DFT results

Task: estimate the optB88-vdW//r²SCAN+rVV10 result for the reaction MoO2Br* + H2 → MoHO2* + HBr on disordered RuO2 layer on Ru(0001), with 3.8 OH per nm² (a model of ruthenium's native oxide), carrying the product of O-H* + MoO2Br2 → O-MoO2Br* + HBr (1.57 nm² cell) (remark: not checked against measurements; its electronic state is in doubt; one patch of a glass that a learned potential made).
Answer: activation barrier relative to the adsorbed state 1.42 eV, ETS − E(separated reactants) 1.31 eV, ΔE_rxn (separated reactants → adsorbed products) 1.05 eV, ΔE, separated reactants → separated products 1.39 eV and desorption energy of the gaseous by-product 0.34 eV

Q: What does ωB97M-V//r²SCAN+rVV10 give for the reaction C2H6ClSi* + H2 → C2H7ClSi + H* at a full inhibitor layer of dichlorodimethylsilane (bound by SiMe2Cl2 + H* → SiC2H6Cl* + HCl; 2.8 per nm²) on amorphous SiO2 with 4.1×10¹⁴ OH/cm² (1.45 nm² cell) (remark: r2SCAN+rVV10 missed its lab check on layers' densities and losses; one patch of a glass that a learned potential made; the slab has a lower form)?
A: The activation barrier relative to the adsorbed state is 2.69 eV, the ETS − E(separated reactants) is 2.60 eV, the ΔE_rxn (separated reactants → adsorbed products) is 0.94 eV, the ΔE, separated reactants → separated products is 1.42 eV and the desorption energy of the gaseous by-product is 0.48 eV.

Q: What does ωB97M-V//r²SCAN+rVV10 give for the reaction C7H18NO3Si* + H* → C7H19NO3Si at a full inhibitor layer of (3-aminopropyl)triethoxysilane (bound by APTES + H* → SiC7H18NO2* + C2H6O; 0.9 per nm²) on amorphous Al2O3 with 7.2×10¹⁴ OH/cm² (1.11 nm² cell) (remark: r2SCAN+rVV10 missed its lab check on layers' densities and losses; one patch of a glass that a learned potential made; the slab has a lower form)?
A: The barrier height is 0.87 eV, the largest barrier from a minimum on the path itself is 0.98 eV, the heat of reaction at the DFT energy level (ΔE), to adsorbed products is 0.72 eV, the energy change of reaction, with the gaseous product released from the surface is 2.77 eV and the desorption energy of the gaseous by-product is 2.05 eV.

Q: What does r²SCAN+rVV10 give for the reaction Si-H* + Hf(MeCp)2Me(OMe) → Si-Me* + HfH(MeCp)2(OMe) (Hf(MeCp)2Me(OMe) = methoxo(methyl)bis(methylcyclopentadienyl)hafnium) on Si(110), with one H on each top Si atom (1.25 nm² cell) (remark: this method missed its lab check on barriers)?
A: The activation barrier relative to the adsorbed state is 2.04 eV and the ETS − E(separated reactants) is 1.47 eV.

Task: estimate the rev-vdW-DF2//r²SCAN+rVV10 result for the reaction Hf(OtBu)4 → C16H35HfO4* + H* (by C-H scission, on the surface's metal atoms; Hf(OtBu)4 = tetrakis(tert-butoxo)hafnium) on Ru(0001), with a quarter layer of O in hcp hollows (2×2) (1.76 nm² cell) (remark: r2SCAN+rVV10 missed its lab check on barriers; includes a rearrangement of the surface).
Answer: activation barrier relative to the adsorbed state 0.49 eV

Task: estimate the rev-vdW-DF2//r²SCAN+rVV10 result for the reaction C6H13S* → C6H13* + S* at a full inhibitor layer of hexanethiol (bound by HexSH → C6H13S* + ½ H2; 5.9 per nm²) on bare Mo(110) surface (1.54 nm² cell) (remark: r2SCAN+rVV10 missed its lab check on layers' densities and losses).
Answer: barrier height 0.68 eV

Q: What does rev-vdW-DF2//r²SCAN+rVV10 give for the reaction WF5* + H2 → WHF4* + HF on Cu2O(100) with 5.6 bridging OH per nm² (a model of copper's native oxide), carrying the product of O-H* + WF6 → O-WF5* + HF (1.43 nm² cell) (remark: not checked against measurements; the path was followed in a higher electronic state)?
A: The activation barrier relative to the adsorbed state is 1.59 eV, the ETS − E(separated reactants) is 1.51 eV, the ΔE_rxn (separated reactants → adsorbed products) is 1.21 eV and the desorption energy of the gaseous by-product is 0.42 eV.

Q: What does ωB97M-V//r²SCAN+rVV10 give for the reaction Si-H* + Si3H8 → Si-SiH(SiH3)2* + H2 on H-terminated Si0.5Ge0.5(100)-(2×1) (one H per dimer atom) (1.22 nm² cell) (remark: r2SCAN+rVV10 missed its lab check on barriers; one random arrangement of the alloy)?
A: The activation barrier relative to the adsorbed state is 2.49 eV and the ETS − E(separated reactants) is 1.87 eV.

Task: estimate the rev-vdW-DF2//r²SCAN+rVV10 result for the reaction Hf(NMe2)4 → Hf(NMe2)3* + NMe2* (Hf(NMe2)4 = tetrakis(dimethylamido)hafnium) on TiC (100), bare (1.21 nm² cell) (remark: r2SCAN+rVV10 missed its lab check on barriers; crowded by its periodic images).
Answer: activation barrier relative to the adsorbed state 1.04 eV and ETS − E(separated reactants) -1.27 eV

Task: estimate the ωB97M-V//r²SCAN+rVV10 result for the reaction O-H* + Hf(NEtMe)4 → O-Hf(NEtMe)3* + HNEtMe (Hf(NEtMe)4 = tetrakis(ethylmethylamido)hafnium) at a full inhibitor layer of ethanol (bound by EtOH + OH* → C2H5O* + H2O; 5.9 per nm²), less one molecule per cell, on amorphous HfO2 with 6.7×10¹⁴ OH/cm² (1.19 nm² cell) (remark: not checked against measurements; crowded by its periodic images; one patch of a glass that a learned potential made).
Answer: activation barrier relative to the adsorbed state 2.23 eV

Q: What does HSE06-D3(BJ)//r²SCAN+rVV10 give for the reaction O-H* + RuCp2 → O-Ru(C5H5)* + CpH (RuCp2 = bis(cyclopentadienyl)ruthenium) on hydroxylated w-ZnO(0001) with 5.6 bridging OH nm⁻² (1.08 nm² cell) (remark: r2SCAN+rVV10 missed its lab check on barriers; the polar slab has an unscreened field)?
A: The activation barrier relative to the adsorbed state is 2.06 eV and the ETS − E(separated reactants) is 1.23 eV.

Task: estimate the r²SCAN+rVV10 result for the reaction Ru(acac)2(CO)2 → Ru(acac)2(CO)* + CO (Ru(acac)2(CO)2 = bis(acetylacetonato)dicarbonylruthenium) on amorphous Si3N4 with 4.3 NH2 and 4.3 NH per nm² (2.33 nm² cell) (remark: this method missed its lab check on barriers; its edge-sharing tetrahedra may be unusually reactive; one patch of a glass that a learned potential made; the saddle may be that of another motion; the slab has a lower form).
Answer: activation barrier relative to the adsorbed state 2.03 eV and ETS − E(separated reactants) 0.99 eV

Task: estimate the rev-vdW-DF2//r²SCAN+rVV10 result for the reaction Ru(cymene)(chd) → Ru(cymene)* + chd* (Ru(cymene)(chd) = (1,3-cyclohexadiene)(p-cymene)ruthenium) at a full inhibitor layer of aniline (bound by aniline → C6H6N* + ½ H2; 4.5 per nm²), less one molecule per cell, on bare TiN(100) (1.78 nm² cell) (remark: not checked against measurements; a structure isn't fully relaxed; from a constrained structure, not a true saddle; its electronic state is in doubt; the inhibitors move aside, over an unknown barrier).
Answer: activation barrier relative to the adsorbed state 5.78 eV

Q: What does rev-vdW-DF2//r²SCAN+rVV10 give for the reaction Mo(PhEt)2 → Mo(PhEt)* + PhEt (Mo(PhEt)2 = bis(ethylbenzene)molybdenum) on OH-passivated 4H-SiC(0001) (one Si–OH bond per topmost Si) (0.98 nm² cell) (remark: r2SCAN+rVV10 missed its lab check on barriers; a lower path may exist; an electron probably moves on adsorption; crowded by its periodic images; on the hexagonally stacked one of this polytype's two terraces; the path was followed in a higher electronic state; the saddle covers only part of the step; the saddle may be that of another motion)?
A: The activation barrier relative to the adsorbed state is 2.35 eV.

Task: estimate the rev-vdW-DF2//r²SCAN+rVV10 result for the reaction Hf(MeCp)2Me2 → Hf(MeCp)Me2* + MeCp* (Hf(MeCp)2Me2 = dimethylbis(methylcyclopentadienyl)hafnium) on bare Cu(111) (1.48 nm² cell) (remark: r2SCAN+rVV10 missed its lab check on barriers; the saddle may be that of another motion).
Answer: activation barrier relative to the adsorbed state 1.42 eV and ETS − E(separated reactants) 0.59 eV

Q: What does rev-vdW-DF2//r²SCAN+rVV10 give for the reaction Ru(acac)2(CO)* + H2 → RuH(acac)(CO)* + Hacac on amorphous TiO2 with 4.1 OH per nm², carrying the product of Ru(acac)2(CO)2 → Ru(acac)2(CO)* + CO (1.46 nm² cell) (remark: not checked against measurements; one patch of a glass that a learned potential made)?
A: The activation barrier relative to the adsorbed state is 0.90 eV, the ETS − E(separated reactants) is 0.82 eV, the ΔE_rxn (separated reactants → adsorbed products) is 0.76 eV, the ΔE, separated reactants → separated products is 1.07 eV and the desorption energy of the gaseous by-product is 0.31 eV.

Q: What does rev-vdW-DF2//r²SCAN+rVV10 give for the reaction Mo(CO)2(NO)* + H2 → MoH(CO)2(NO)* + H* (with that H on an atom that held the fragment) on amorphous WO3 with 4.1 OH per nm² (a model of tungsten's native oxide), carrying the product of O-H* + Mo(MeCp)(CO)2(NO) → O-Mo(CO)2(NO)* + MeCpH (1.46 nm² cell) (remark: not checked against measurements; a lower path may exist; includes a rearrangement of the surface; one patch of a glass that a learned potential made; the path was followed in a higher electronic state; the precursor's own reaction is doubtful)?
A: The activation barrier relative to the adsorbed state is 1.54 eV.

Task: estimate the RPBE//r²SCAN+rVV10 result for the reaction C4H9S* + NH3 → BuSH + NH2* at a full inhibitor layer of butanethiol (bound by BuSH → C4H9S* + ½ H2; 6.1 per nm²) on bare W(110) surface (1.48 nm² cell) (remark: r2SCAN+rVV10 missed its lab check on layers' densities and losses; includes a rearrangement of the surface).
Answer: activation barrier relative to the adsorbed state 1.35 eV

Q: What does HSE06-D3(BJ)//r²SCAN+rVV10 give for the reaction Ge-H* + PH2(tBu) → Ge-PH(tBu)* + H2 (PH2(tBu) = (tert-butyl)phosphine) on Ge(100) (2×1) reconstructed surface with every dimer atom capped by one H (1.28 nm² cell) (remark: r2SCAN+rVV10 missed its lab check on barriers)?
A: The activation barrier relative to the adsorbed state is 1.96 eV and the ETS − E(separated reactants) is 1.49 eV.

Task: estimate the optB88-vdW//r²SCAN+rVV10 result for the reaction Hf(NMe2)4 → C8H23HfN4* + H* (by C-H scission; Hf(NMe2)4 = tetrakis(dimethylamido)hafnium) at a full inhibitor layer of acetic acid (bound by AcOH → C2H3O2* + H*; 3.2 per nm²), less one molecule per cell, on clean C54-TiSi2(001) (1.57 nm² cell) (remark: not checked against measurements; the slab has a lower form).
Answer: activation barrier relative to the adsorbed state 1.65 eV

Task: estimate the HSE06-D3(BJ)//r²SCAN+rVV10 result for the reaction O-H* + RuCpEt(CO)2 → O-Ru(C5H5)(CO)2* + C2H6 (RuCpEt(CO)2 = dicarbonyl(cyclopentadienyl)(ethyl)ruthenium) on wurtzite CoO(0001) with 5.7 bridging OH per nm² (a model of cobalt's native oxide) (1.40 nm² cell) (remark: r2SCAN+rVV10 missed its lab check on barriers).
Answer: activation barrier relative to the adsorbed state 1.75 eV and ETS − E(separated reactants) 0.92 eV

Q: What does rev-vdW-DF2//r²SCAN+rVV10 give for the reaction RuCpEt(CO)2 → C9H9O2Ru* + H* (by C-H scission, on the surface's metal atoms; RuCpEt(CO)2 = dicarbonyl(cyclopentadienyl)(ethyl)ruthenium) on clean distorted cubic-phase TaN(100) (1.54 nm² cell) (remark: r2SCAN+rVV10 missed its lab check on barriers; a structure isn't fully relaxed; its electronic state is in doubt; the ideal slab's distortion is peculiar to this cell)?
A: The activation barrier relative to the adsorbed state is 1.37 eV and the ETS − E(separated reactants) is -1.16 eV.

Task: estimate the HSE06-D3(BJ)//r²SCAN+rVV10 result for the reaction O-H* + Mo(MeCp)(CO)2(NO) → O-Mo(CO)2(NO)* + MeCpH (Mo(MeCp)(CO)2(NO) = dicarbonyl(methylcyclopentadienyl)(nitrosyl)molybdenum) on amorphous Ta2O5 with 4.7×10¹⁴ OH/cm² (1.27 nm² cell) (remark: r2SCAN+rVV10 missed its lab check on barriers; one patch of a glass that a learned potential made; the slab has a lower form).
Answer: activation barrier relative to the adsorbed state 1.45 eV and ETS − E(separated reactants) -0.08 eV

Q: What does r²SCAN+rVV10 give for the reaction Hf(NEtMe)4 → HfC9H24N3* + C3H8N* (Hf(NEtMe)4 = tetrakis(ethylmethylamido)hafnium) on bare NiSi(010) surface, indexed in Pnma with b as the shortest axis (2.26 nm² cell) (remark: this method missed its lab check on barriers; the slab has a lower form)?
A: The activation barrier relative to the adsorbed state is 0.27 eV and the ETS − E(separated reactants) is -2.94 eV.